Calculated properties

amorphous HfO2 with 6.7 F per nm², C atom (bonded to 2 H, C and Zn) of intact adsorbed ZnEt2, coverage 0.84 per nm²; r2SCAN on r2SCAN+rVV10 geometries (remark: one small patch, and a learned potential made the glass; the surface is metastable, as it has a lower form; a bond of the surface opens); Bader charge of C (ground state): -0.33 e; Bader charge of C (with the core hole, counting its charge): -1.16 e; adsorbate's gain of Bader electrons with the core hole (which overstates the charge transfer): 0.15
zinc blende GaAs, Pᵢ center, N_defect = 1e20 cm^-3, charge state -1, free-carrier scattering omitted; r2SCAN + T-matrix and Boltzmann transport (remark: this method missed its lab check on dopants that give free carriers; the defect's scattering is probably a little low); mean phonon-defect scattering rate from the force-constant change alone (0.5 THz): 0.18 ns⁻¹; mean phonon-defect scattering rate from the force-constant change alone (1 THz): 4.8 ns⁻¹; mean phonon-defect scattering rate from the force-constant change alone (1.5 THz): 72 ns⁻¹; mean phonon-defect scattering rate from the force-constant change alone (2 THz): 89 ns⁻¹; mean phonon-defect scattering rate from the force-constant change alone (3 THz): 64 ns⁻¹; mean phonon-defect scattering rate from the force-constant change alone (4 THz): 40 ns⁻¹